DFT results

The recoil ejection of Hf from the surface of fluorinated monoclinic HfO2(001), with 7.6 bridging F per nm² (kick 25° from the outward normal at a random open azimuth to the Hf atom, which has 4 Hf-O and 2 Hf-F bonds to the surface and lies 1.13 Å below the highest atom, 1.06 nm² cell at 0 K, one trajectory after a recoil of 30.67 eV, the departing fragment being the kicked atoms with any ligands that hung on them, less any that have broken away) was studied in r2SCAN molecular dynamics (remark: may be off, as the trajectory didn't conserve energy well), where its rise of the departing fragment at 93.23 fs equals 3.51 Å, its rise of the departing fragment at 114.64 fs equals 4.02 Å, its rise of the departing fragment at 135.53 fs equals 4.52 Å, its rise of the departing fragment at 160.53 fs equals 5.01 Å, its rise of the departing fragment at 192.58 fs equals 5.51 Å and its rise of the departing fragment at 231.05 fs equals 6.00 Å. The band of the antisymmetric Si-N stretch of NH bonded to two Si (2 modes per cell) at the reacting site before the step N-H* + MoCl5 → N-MoCl4* + HCl on β-Si3N4(0001) with surface densities of 6.0 nm⁻² for NH2 and 6.0 nm⁻² for NH (lateral cell size 1.5 nm²) was studied in PBEsol (remark: not checked against measurements; less sure, as it couples to atoms that were held; rough, from few k-points), where its absolute IR intensity A per cell (E ∥ surface, both directions summed) equals 940 km/mol. Within DD-RSH-CAM, Sn on Mg's site in MgZnSe2 (P-4m2) (an ordered alloy) is found to have a 0–0 transition energy for hole capture starting from charge state +1 of 2.00 eV, a Franck–Condon shift for hole capture at charge +1 of 0.65 eV, an average phonon energy for hole capture in charge state +1 of 23 meV, a lower limit on the Huang–Rhys factor for hole capture by a center of charge +1 of 28.0, a classical activation barrier to radiationless hole capture at a centre of charge +1 of 0.70 eV and a peak photon energy emitted if hole capture by the +1 charge state is radiative of 1.35 eV. A C atom (in CH3; bonded to 3 H, and to 2 Cu of the surface) of the adsorbed product of the step AlMe3 → AlMe2* + Me* on adsorbate-free Cu(110) (surface concentration Γ = 0.93 nm⁻²) was studied in r2SCAN ΔSCF on r2SCAN+rVV10 geometries (remark: its lab check passed, but had no case like this; the product may have lower forms), where its BE(C 1s) relative to the Fermi edge with single-line experimental calibration equals 283.46 eV. Within HSE06 on r2SCAN geometries, O on N's site at the threading edge (a-type) dislocation in AlN (P63mc) (Burgers vector 1/3⟨11-20⟩, line along [0001], glide plane (1-100), core structure: 4 ring, one defect per 10.0 Å of line) (remark: the same calculation in r2SCAN missed its lab check in Si; the clean core has a lower form, which was corrected for) is found to have a dislocation binding energy of the defect with charge +1, positive if attractive of 1.33 eV. In on Si's site in ZrSiO4 (I41/amd) was studied in r2SCAN (remark: this charge state isn't settled), where its local magnetic moment on the In atom in charge state +2, within its PAW sphere equals 0.00 Bohr magnetons. a Si dangling bond bonded to two O atoms and one Si atom near the interface between SiO2 and Si(110) (1.4 Å into the amorphous SiO2 from interface 1, total charge 0, reaction: Si-H + NH3 → Si-NH2 + H2) was studied in HISS (remark: one path at one site in one model; an end point may not be fully relaxed; more than one step, with one saddle converged; not checked against measurements), where its reverse barrier equals 2.18 eV. Within r2SCAN+rVV10 on rev-vdW-DF2 geometries, an ordered monolayer of the phosphonic acid C12H24F3O3P (R-PO(OH)2 → RPO3H* + ½ H2, R = 12,12,12-trifluorododecyl) on bare Co(0001) substrate (3.81 molecules/nm², 1 per cell) (remark: not checked against measurements) is found to have a SAM formation energy per molecule vs the unfunctionalized surface and gas-phase precursor (negative if exothermic) of -2.85 eV and a φ (uncoated substrate) of 5.12 eV. monoclinic P21/c HfO2 with 12.5% cation-site Gd doping and 3.12% of O sites vacant for charge compensation (film constrained in plane to the (111) net of the polar phase, biaxially strained by +2%, own lowest-energy orientation, alloy modeled by one Hf28Gd4O62 SQS) was studied in r2SCAN+rVV10 (remark: not checked against measurements), where its energy relative to the polar orthorhombic Pca2_1 film equals 10.6 meV per formula unit. Ta diffusing by the vacancy mechanism in C2SiTi3 (P6_3/mmc, #194) (from substitutional Ta on the Si sublattice plus an Si vacancy, the most stable pair having Ta on an Ti site) was studied in r2SCAN, where its net atomic charge of Ta from Bader analysis, lowest-energy state equals 1.27 e, its local magnetic moment on Ta in the most stable configuration equals 0.02 Bohr magnetons, its defect relaxation volume in the ground state equals 7.3 Å3, its minimum Ta-C distance in the ground state equals 2.10 Å and its minimum Ta-Si distance in the ground state equals 2.67 Å. Within r2SCAN with half a core hole, an O atom (neighbours Ga at 1.88 Å (which has 4 O), Ga at 1.98 Å (6 O), Ga at 2.00 Å (5 O), Ga at 2.30 Å (5 O)) in amorphous In-Ga mixed oxide with a molar In-to-Ga ratio of 1:5 (non-defective cell, melt-quench realization 1, spectrum broadened by 1 eV, photon energies calibrated using the experimental ZnO peak) (remark: not checked against measurements; a learned potential made the glass) is found to have an O K-edge XANES peak height (absolute cross section, peak 1 of 2) of 1.37 Mb and an O K-edge absorption cross section at the 2nd of 2 peaks of 1.25 Mb. An O atom (bonded to 3 Ga; 3.65 Å from the defect) at an O vacancy (charge +2; the missing O was bonded to 2 Ga and 1 Zn; nearest metals Ga at 1.6 Å, Ga at 2.4 Å, Zn at 2.7 Å, Ga at 3.0 Å and Ga at 3.5 Å) in amorphous In-Ga-Zn oxide (In:Ga:Zn = 1:4:1) was studied in HSE06 on r2SCAN geometries (remark: such values missed their lab check; a learned potential made the glass; includes a lasting rearrangement of the glass), where its NQCC C_Q for ¹⁷O equals 5.76 MHz. A PKA on the Sb sublattice of Sb2Te3 (tetradymite structure, 6-fold coordinated by Te, 140-atom supercell at 0 K, r2SCAN+rVV10 lattice constants, recoil ~3° from [0001] and 53° from a bond direction, impact parameter 2.2 Å with the Te atom 4.8 Å ahead, single trajectory at 4.38 eV recoil energy) was studied in PBEsol on r2SCAN geometries (remark: not checked against measurements), where its highest potential energy of any trajectory frame, referenced to the ideal crystal equals 3.10 eV. Within LAK on r2SCAN geometries, an In atom (bonded to 5 O and 1 H; to 6 O without the defect; 2.09 Å from the defect) at an O vacancy holding one H (charge -1; as H on metal; the missing O was bonded to 3 In and 1 Zn; nearest metals In at 2.0 Å, In at 2.0 Å, Zn at 2.3 Å, In at 2.5 Å and In at 3.7 Å) in amorphous In-Ga-Zn oxide (In:Ga:Zn = 5:1:3) (remark: such values missed their lab check, which had only other elements; a learned potential made the glass; it may ionize in a larger cell; metals trap two of the electrons, and in HSE06 such forms are almost never as stable as charge +1) is found to have a ¹¹⁵In NQCC (C_Q) of -133 MHz. the decomposition of chemisorbed or physisorbed SiFI2 to surface-bound SiI2 and F on Co/Si-terminated CoSi2(110) was studied in optB88-vdW//rev-vdW-DF2 (remark: the same calculation in rev-vdW-DF2 missed its lab check), where its activation energy (Ea) relative to the adsorbed reactant state equals 0.80 eV. a Si dangling bond back-bonded to three Si atoms near the Al2O3/Si(001) interface (0.5 Å into the Si from interface 2, the lower (001) face of Si against Al2O3, total charge 0, reaction: Si-H → bare Si + H on a nearby anion) was studied in HISS (remark: one path at one site in one model; the same calculation in HSE06 missed its lab check), where its forward reaction barrier equals 2.17 eV, its reverse barrier equals 0.93 eV and its EFS − EIS equals 1.24 eV. ruthenium diffusion along the coincidence-site-lattice interface between copper (111) and titanium-terminated TiN(111) (4:3 coincidence cell, rotation angle 30°, TiN strained by -2.4% and -2.4%) was studied in r2SCAN (remark: this method missed its lab check; an idealized interface; may depend on the cell's width), where its activation energy in the easiest direction minus the bulk value equals -0.68 eV and its activation enthalpy of s·δ·Dgb relative to volume diffusion, lowest-energy direction equals -1.69 eV. The band of the Si-O stretch of O bonded to two Al and Si (one mode per cell) at the reacting site before the step O-H* + O-SiMe2(NMe2)* → (O)2SiMe2* + HNMe2 (earlier: SiMe2(NMe2)2 binds at O-H and loses NMe2 as HNMe2) on surface-hydroxylated α-Al2O3(0001) with bridge-bonded OH at an areal density of 15.3 nm⁻² (lateral cell size 1.4 nm²) was studied in r2SCAN+rVV10, where its average bond length for the stretching mode equals 1.643 Å, its Cartesian force constant of the bonded pair projected onto the bond axis equals 23.2 eV/Å² and its contrib. of named motion to band equals 71 %. The reaction PHC(CH3)3* → PH2* + CH2C(CH3)2(g) (β-hydride elimination; the group's β H atom goes to the P atom that bore the alkyl) at the two atoms of one dimer (Ge-PHC(CH3)3 and Ge-H) on otherwise H-covered Ge(001) with a (2×1) reconstruction (2.56 nm² slab cell) was studied in r2SCAN+rVV10 (remark: its electronic state is in doubt), where its transition-state interatomic distance of the H–P bond made in the reaction equals 2.13 Å, its d(C–H) at the TS (bond cleaved) equals 1.17 Å, its R(P-C) in the transition-state geometry, shorter of the two bonds broken equals 3.10 Å, its TS bond length of the longer of the two P–C bonds that are cleaved equals 3.16 Å and its lower bound on the size of the imaginary frequency along the reaction coordinate at the TS equals 320 cm⁻¹. Ar at an interstitial site in ferroelectric orthorhombic O2Zr was studied in r2SCAN with HSE06 band edges (remark: the carriers may be the host's own; a lower state may be missing; a charge may not be stable; the guest may have taken a host atom's site; a further charge may be stable), where its highest stable defect charge state equals 3 e. P substituting for Ru at the coincidence interface of RuAl(110) with Ta-terminated WC-type TaN(0001) (most open Ru site, solute density 1/1.51 nm⁻², coincidence cell 6:10, twist 24.7°, ε(TaN) = 1.6%, -0.5%) was studied in r2SCAN (remark: not checked against measurements; an idealized interface, with no sites tried inside the TaN; a lower, rearranged form isn't counted), where its segregation energy relative to a substitutional site in bulk RuAl (negative = favorable segregation) equals -0.79 eV. Ta((CH3)3CN)(N(CH3)2) adsorbed on Al-terminated Al3Ta(110) precovered with 17.2 Al per nm² (simulation cell of 1.4 nm² in the surface plane) was studied in RPBE//rev-vdW-DF2 (remark: the same calculation in rev-vdW-DF2 missed its lab check on clean surfaces; the surface itself rearranges), where its ΔE_form (ref. Ta(s), CH4(g), NH3(g), H2(g)) equals 6.17 eV and its change in E_ads with respect to the pristine surface (positive = less strongly bound) equals 0.78 eV. Within PW6B95-D3(BJ)//ωB97X-D3(BJ), the vapor-phase ligand metathesis of Mo(CH3)Cl4 with Al(CH3)3 giving Mo(CH3)2Cl3 and Al(CH3)2Cl (remark: not checked against measurements) is found to have an enthalpy of TS 2 of 2 at 298 K relative to the separated reactants, doublet surface of -74.5 kJ mol⁻¹. Ga on Ti's site next to a vacancy of O in rutile TiO2 (P42/mnm) (charge 0, spin 1/2, about C1 symmetry, nucleus: O with 3 Ti at 1.85 to 2.02 Å, 2.02 Å from the atom with the most spin) was studied in HSE06 (remark: the defect's images may have set the spin's place), where its p-projected spin magnetization within the atom's PAW sphere equals -0.010 electrons.